Q: What does DFT (r2SCAN) give for polar Pca2₁ Hf$_{0.5}$Zr$_{0.5}$O$_2$ containing Mg on 3.12% of cation sites together with compensating O-site vacancies on 1.56% of O sites (stress-free, one quasi-random Zr16Hf15MgO63 cell) (remark: not checked against measurements)?
A: The B$_H$ is 206 GPa and the Hill shear modulus, G$_H$ is 105 GPa.

Q: What does hybrid DFT (HSE06) give for polar orthorhombic (Pca21) Hf0.5Zr0.5O2 with Ce on 25% of the cation sites (stress-free, one quasi-random Hf12Zr12Ce8O64 cell) (remark: not checked against measurements; the polar phase is strongly distorted)?
A: The B$_H$ is 206 GPa and the Hill shear modulus, G$_H$ is 92 GPa.

Q: What does DFT (PBEsol) give for polar orthorhombic Hf$_{0.5}$Zr$_{0.5}$O$_2$ whose cation sites are 3.12% Al and 3.12% Y, with 1.56% of the O sites vacant to compensate (stress-free, one quasi-random Hf15Zr15AlYO63 cell) (remark: not checked against measurements)?
A: The B$_H$ is 201 GPa and the Hill shear modulus, G$_H$ is 98 GPa.

Q: What does hybrid DFT (HSE06) give for O-deficient orthorhombic Pca2_1 Hf$_{0.75}$Zr$_{0.25}$O$_2$ with uncompensated vacancies on 4.69% of the O sites (stress-free, one quasi-random Hf24Zr8O61 cell) (remark: not checked against measurements)?
A: The B$_H$ is 210 GPa and the Hill shear modulus, G$_H$ is 111 GPa.

Task: estimate the r2SCAN+rVV10 result for polar o-phase Hf$_{0.5}$Zr$_{0.5}$O$_2$ (Pca2_1) doped with Sc on 6.25% of cation sites, with 1.56% of the O sites vacant for charge compensation and a further 3.12% vacant uncompensated (stress-free, one quasi-random Hf15Zr15Sc2O61 cell) (remark: not checked against measurements).
Answer: B$_H$ 208 GPa and Hill shear modulus, G$_H$ 103 GPa

Task: estimate the r2SCAN+rVV10 result for polar o-HfO$_2$ with 3.12% of the cations replaced by C (stress-free, one quasi-random Hf31CO64 cell) (remark: not checked against measurements).
Answer: B$_H$ 219 GPa and Hill shear modulus, G$_H$ 112 GPa

Q: What does r2SCAN+rVV10 give for monoclinic (P21/c) Hf0.5Zr0.5O2 with Ca on 3.12% of the cation sites and compensating vacancies on 1.56% of the O sites (stress-free, one quasi-random Zr16Hf15CaO63 cell) (remark: not checked against measurements)?
A: The B$_H$ is 184 GPa and the Hill shear modulus, G$_H$ is 94 GPa.

Task: estimate the DFT (r2SCAN) result for Lu/Ta co-substituted Pca2₁ HfO$_2$ (Lu on 3.12% of cation sites, Ta on 3.12% of cation sites) (stress-free, one quasi-random Hf30LuTaO64 cell) (remark: not checked against measurements).
Answer: B$_H$ 218 GPa and Hill shear modulus, G$_H$ 117 GPa

Task: estimate the DFT (r2SCAN) result for O-deficient orthorhombic Pca2_1 Hf$_{0.25}$Zr$_{0.75}$O$_2$ with uncompensated vacancies on 4.69% of the O sites (stress-free, one quasi-random Zr24Hf8O61 cell) (remark: not checked against measurements).
Answer: B$_H$ 197 GPa and Hill shear modulus, G$_H$ 105 GPa

Q: What does DFT (PBEsol) give for polar orthorhombic (Pca21) HfO2 with Sn on 3.12% of the cation sites and uncompensated vacancies on 1.56% of the O sites (stress-free, one quasi-random Hf31SnO63 cell) (remark: not checked against measurements)?
A: The B$_H$ is 206 GPa and the Hill shear modulus, G$_H$ is 107 GPa.

Task: estimate the DFT (LDA) result for polar o-phase Hf$_{0.5}$Zr$_{0.5}$O$_2$ (Pca2_1) doped with Y on 6.25% of cation sites, with 1.56% of the O sites vacant for charge compensation and a further 3.12% vacant uncompensated (stress-free, one quasi-random Hf15Zr15Y2O61 cell) (remark: not checked against measurements).
Answer: B$_H$ 215 GPa and Hill shear modulus, G$_H$ 99 GPa

Task: estimate the r2SCAN+rVV10 result for polar Pca2₁ Hf$_{0.5}$Zr$_{0.5}$O$_2$ containing Y on 12.5% of cation sites together with compensating O-site vacancies on 3.12% of O sites (stress-free, one quasi-random Hf14Zr14Y4O62 cell) (remark: not checked against measurements).
Answer: B$_H$ 210 GPa and Hill shear modulus, G$_H$ 91 GPa

Q: What does r2SCAN+rVV10 give for Hf$_{0.75}$Zr$_{0.25}$O$_2$ (monoclinic, P21/c) (stress-free, one quasi-random Hf24Zr8O64 cell) (remark: not checked against measurements)?
A: The B$_H$ is 186 GPa and the Hill shear modulus, G$_H$ is 102 GPa.

Task: estimate the r2SCAN+rVV10 result for the tetragonal (P42/nmc) phase of ZrO$_2$ doped with Ba on 6.25% of cation sites, with 3.12% of the O sites vacant for charge compensation (stress-free, one quasi-random Zr30Ba2O62 cell) (remark: not checked against measurements; the tetragonal cell is distorted, and is tetragonal only on average).
Answer: B$_H$ 148 GPa and Hill shear modulus, G$_H$ 47 GPa

Q: What does DFT (r2SCAN) give for polar orthorhombic (Pca21) Hf0.5Zr0.5O2 with Sc on 12.5% of the cation sites and Ta on 12.5% of the cation sites (stress-free, one quasi-random Hf12Zr12Sc4Ta4O64 cell) (remark: not checked against measurements)?
A: The B$_H$ is 199 GPa and the Hill shear modulus, G$_H$ is 109 GPa.

Q: What does DFT (r2SCAN) give for polar orthorhombic (Pca21) ZrO2 with Ge on 12.5% of the cation sites, with the dopants filling adjacent cation planes in turn, normal to the polar phase's a axis (stress-free, Zr28Ge4O64 cell) (remark: not checked against measurements)?
A: The B$_H$ is 195 GPa and the Hill shear modulus, G$_H$ is 94 GPa.